Computed values

triclinic Ru$_2$AgGe [#2] | r2SCAN | cell volume per atom: 14.8 Å3/atom
orthorhombic La$_2$SiN$_2$S$_2$ [#59] | r²SCAN+rVV10 | heat of formation: -1.73 eV per atom
AgBi2SbO6 [P21/c] | r²SCAN+rVV10 | mass per unit volume: 8.16 g cm⁻³ | energy relative to competing phases: 49 meV/atom | cohesive energy per atom: 4.09 eV per atom
Be2AlO2N [Cmc21] | AFQMC on cohesion (against r²SCAN) | ΔE$_{coh}$ (AFQMC − DFT): -0.06 eV per atom